Simulation summary

N5 Si3 Y1 in P2_12_12_1, electrons; HSE06 with spin–orbit coupling; thermoelectric power at 900 K and a carrier density of 1e+18 cm⁻³ -807 uV/K; thermoelectric power at 900 K and a carrier density of 1e+19 cm⁻³ -608 uV/K; thermoelectric power at 900 K and a carrier density of 1e+20 cm⁻³ -410 uV/K; thermoelectric power at 900 K and a carrier density of 1e+21 cm⁻³ -213 uV/K
As1 Cd1 P1 Si1 in I2_12_12_1, holes; r²SCAN with spin–orbit coupling; thermoelectric power at 900 K and a carrier density of 1e+18 cm⁻³ 705 uV/K; thermoelectric power at 900 K and a carrier density of 1e+19 cm⁻³ 508 uV/K; thermoelectric power at 900 K and a carrier density of 1e+20 cm⁻³ 319 uV/K; thermoelectric power at 900 K and a carrier density of 1e+21 cm⁻³ 155 uV/K
beta-AgVO3 in Cm, holes; HSE06 with spin–orbit coupling (remark: The holes are so heavy that they may hop rather than move in bands, which the calculation assumes); thermoelectric power at 900 K and a carrier density of 1e+18 cm⁻³ 819 uV/K; thermoelectric power at 900 K and a carrier density of 1e+19 cm⁻³ 620 uV/K; thermoelectric power at 900 K and a carrier density of 1e+20 cm⁻³ 422 uV/K; thermoelectric power at 900 K and a carrier density of 1e+21 cm⁻³ 222 uV/K
F1 Sb1 Sr1 Zn1 in P4/nmm, holes; HSE06 with spin–orbit coupling; thermoelectric power at 900 K and a carrier density of 1e+18 cm⁻³ -61 uV/K; thermoelectric power at 900 K and a carrier density of 1e+19 cm⁻³ 143 uV/K; thermoelectric power at 900 K and a carrier density of 1e+20 cm⁻³ 249 uV/K; thermoelectric power at 900 K and a carrier density of 1e+21 cm⁻³ 102 uV/K
B2 Li3 O6 Sc1 in P2_1/c, electrons; HSE06 with spin–orbit coupling; thermoelectric power at 900 K and a carrier density of 1e+18 cm⁻³ -777 uV/K; thermoelectric power at 900 K and a carrier density of 1e+19 cm⁻³ -579 uV/K; thermoelectric power at 900 K and a carrier density of 1e+20 cm⁻³ -381 uV/K; thermoelectric power at 900 K and a carrier density of 1e+21 cm⁻³ -190 uV/K
Ba3 N2 O12 Si6 in P-3, holes; r²SCAN with spin–orbit coupling; thermoelectric power at 900 K and a carrier density of 1e+18 cm⁻³ 785 uV/K; thermoelectric power at 900 K and a carrier density of 1e+19 cm⁻³ 587 uV/K; thermoelectric power at 900 K and a carrier density of 1e+20 cm⁻³ 389 uV/K; thermoelectric power at 900 K and a carrier density of 1e+21 cm⁻³ 189 uV/K
P1 Ru1 Se1 in P2_1/c, holes; r²SCAN with spin–orbit coupling (remark: The undoped crystal's own electrons and holes change the coefficient by 10 μV/K or more up to 10¹⁹ per cm³ at 600 K and up to 10²⁰ at 900 K, and the second set's often at heavier doping and lower temperature too. Those values hang on the gap, and on giving electrons and holes the same relaxation time. r2SCAN usually makes a gap too narrow. HSE06 gives these bands a gap of 0.81 eV); thermoelectric power at 900 K and a carrier density of 1e+18 cm⁻³ 89 uV/K; thermoelectric power at 900 K and a carrier density of 1e+19 cm⁻³ 135 uV/K; thermoelectric power at 900 K and a carrier density of 1e+20 cm⁻³ 226 uV/K; thermoelectric power at 900 K and a carrier density of 1e+21 cm⁻³ 117 uV/K
rubidium bromate in R3m, holes; r²SCAN with spin–orbit coupling; thermoelectric power at 900 K and a carrier density of 1e+18 cm⁻³ 800 uV/K; thermoelectric power at 900 K and a carrier density of 1e+19 cm⁻³ 602 uV/K; thermoelectric power at 900 K and a carrier density of 1e+20 cm⁻³ 405 uV/K; thermoelectric power at 900 K and a carrier density of 1e+21 cm⁻³ 219 uV/K
In1 N7 P4 in Pmn2_1, electrons; HSE06 with spin–orbit coupling; thermoelectric power at 900 K and a carrier density of 1e+18 cm⁻³ -736 uV/K; thermoelectric power at 900 K and a carrier density of 1e+19 cm⁻³ -539 uV/K; thermoelectric power at 900 K and a carrier density of 1e+20 cm⁻³ -345 uV/K; thermoelectric power at 900 K and a carrier density of 1e+21 cm⁻³ -167 uV/K
N3 P1 Zr1 in C2/c, electrons; HSE06 with spin–orbit coupling; thermoelectric power at 900 K and a carrier density of 1e+18 cm⁻³ -706 uV/K; thermoelectric power at 900 K and a carrier density of 1e+19 cm⁻³ -508 uV/K; thermoelectric power at 900 K and a carrier density of 1e+20 cm⁻³ -310 uV/K; thermoelectric power at 900 K and a carrier density of 1e+21 cm⁻³ -117 uV/K
Cs2 F4 Hg1 in I4/mmm, holes; r²SCAN with spin–orbit coupling; thermoelectric power at 900 K and a carrier density of 1e+18 cm⁻³ 800 uV/K; thermoelectric power at 900 K and a carrier density of 1e+19 cm⁻³ 602 uV/K; thermoelectric power at 900 K and a carrier density of 1e+20 cm⁻³ 406 uV/K; thermoelectric power at 900 K and a carrier density of 1e+21 cm⁻³ 219 uV/K
As1 S3 Sc1 in Pnma, electrons; HSE06 with spin–orbit coupling; thermoelectric power at 900 K and a carrier density of 1e+18 cm⁻³ -666 uV/K; thermoelectric power at 900 K and a carrier density of 1e+19 cm⁻³ -467 uV/K; thermoelectric power at 900 K and a carrier density of 1e+20 cm⁻³ -266 uV/K; thermoelectric power at 900 K and a carrier density of 1e+21 cm⁻³ -52 uV/K